scalar-relativistic MP2 run on two-atom system of uncharged P and Se in free space, lowest potential curve found, separated-atom asymptote set to zero (remark: not checked against measurements) finished: pair interaction energy at an interatomic distance of 1 Å = 89.89 eV, pair interaction energy at an interatomic distance of 1.1 Å = 59.09 eV, pair interaction energy at an interatomic distance of 1.2 Å = 37.55 eV, pair interaction energy at an interatomic distance of 1.3 Å = 22.59 eV, pair interaction energy at an interatomic distance of 1.4 Å = 12.46 eV, pair interaction energy at an interatomic distance of 1.5 Å = 5.774 eV